First-principles data

Q: What does revPBE+D3(BJ) give for hexagonal BrCl₂Li₃ (space group P-6m2)?
A: The heat of formation is -1.92 eV atom⁻¹.

Task: estimate the DFT-PBE result for Fe5ZnO8 (space group F-43m) (+2.4% uniaxial strain along [110], other dimensions held) (remark: doubtful).
Answer: electronic DOS in a window of about ±0.4 eV centered on the Fermi energy 0.495 states/eV per atom and spin polarization around the Fermi energy -45.37 %

Q: What does DFT-PBE give for Fe3CoNi2P3 (space group Amm2)?
A: The mass per unit volume is 7.301 g/cm³, the average nearest-neighbour interatomic distance is 2.226 Å, the lattice constant a is 3.445 Å, the b-axis lattice constant is 10.02 Å, the unit-cell edge length c is 5.756 Å and the average distance from the Fe site to its 11 nearest neighbors is 2.551 Å.

Q: What does DFT-PBE give for tetragonal AlO₆Sn₂Ta (space group P4/mmm) (at the lattice parameters of Sn₂GaTaO₆)?
A: The average nearest-neighbour interatomic distance is 2.115 Å and the average distance from the Al site to its 6 nearest neighbors is 1.990 Å.